Calculated properties

- RbKMgH4 (I4mm), neutral Mg vacancy, 63-atom cell: DFT-HSE06 calculated max. energy gap near E_F 3.924 eV, net magnetic moment of the simulation cell (spin only) 2 μB, maximum local spin moment 0.333 μB
- Zn7S6Te (#8): MS2 calculated max. energy gap near E_F 1.292 eV, calculated HOMO-LUMO energy gap ΔE_HL 1.292 eV
- Bi2O2Te (#139), antimony incorporated on the bismuth sublattice, 10% Sb: DFT-HSE06 calculated max. energy gap near E_F 0.409 eV, calculated HOMO-LUMO energy gap ΔE_HL 0.409 eV
- K3NbO8 (#121), rubidium incorporated on the potassium sublattice (8-fold site), 1 in 12: DFT-HSE06 calculated max. energy gap near E_F 4.627 eV, calculated HOMO-LUMO energy gap ΔE_HL 4.627 eV
- ilmenite-type LiNbO3 (#148): DFT (LDA) calculated max. energy gap near E_F 3.952 eV, calculated HOMO-LUMO energy gap ΔE_HL 3.952 eV; vs lab value: LiNbO3 (trigonal, R3c): band gap = 4.0 eV
- ordered Cd0.75Zn0.25S0.25Te0.75 (#38), neutral vacancy on the tellurium sublattice (next to 4 Cd), 32-atom cell: BLYP calculated max. energy gap near E_F 0.992 eV, calculated HOMO-LUMO energy gap ΔE_HL 0.992 eV
- hexagonal La2O3 (P-3m1): DFT-r2SCAN calculated max. energy gap near E_F 4.242 eV, calculated HOMO-LUMO energy gap ΔE_HL 4.242 eV; vs lab value: band gap = 5.4 eV
- ordered In0.75Ga0.25P0.375As0.625 (#1), neutral vacancy on the gallium sublattice (next to 1 As and 3 P), 32-atom cell: DFT-r2SCAN calculated max. energy gap near E_F 0.542 eV, calculated HOMO-LUMO energy gap ΔE_HL 0.000 eV
- TiSi4C5 (Imm2), neutral Si-on-Ti antisite, 50-atom cell: DFT-HSE06 calculated max. energy gap near E_F 2.138 eV, calculated HOMO-LUMO energy gap ΔE_HL 2.138 eV
- CaTi2O4-type MgAl2O4, titanium incorporated on the aluminum sublattice, 1 in 12: DFT-HSE06 calculated max. energy gap near E_F 3.277 eV, calculated HOMO-LUMO energy gap ΔE_HL 3.277 eV, net magnetic moment of the simulation cell (spin only) 1 μB, maximum local spin moment 0.711 μB
- PbCd5S3Se3 (#8): r2SCAN+rVV10 calculated max. energy gap near E_F 1.162 eV, calculated HOMO-LUMO energy gap ΔE_HL 1.162 eV
- ordered Rb0.5Li0.5Cl (#129): DD-RSH-CAM calculated max. energy gap near E_F 8.540 eV, calculated HOMO-LUMO energy gap ΔE_HL 8.540 eV
- LiTl2SbCl6 (C2/m), Sn substituting for Sb, 1 in 4: DFT-HSE06 calculated max. energy gap near E_F 1.808 eV, calculated HOMO-LUMO energy gap ΔE_HL 0.907 eV, net magnetic moment of the simulation cell (spin only) 1 μB, maximum local spin moment 0.309 μB
- K2CaSn2S4 (C2/m), neutral Ca interstitial, 27-atom cell: DFT (LDA) calculated max. energy gap near E_F 0.997 eV, calculated HOMO-LUMO energy gap ΔE_HL 0.997 eV
- Ag2Bi2O2SSe (P4mm): r2SCANh calculated max. energy gap near E_F 1.310 eV, calculated HOMO-LUMO energy gap ΔE_HL 1.310 eV
- Mg3Sn2ZnO6 (Pm), neutral Sn vacancy (site 1 of 2), 24-atom cell: DFT (LDA) calculated max. energy gap near E_F 1.134 eV, calculated HOMO-LUMO energy gap ΔE_HL 0.628 eV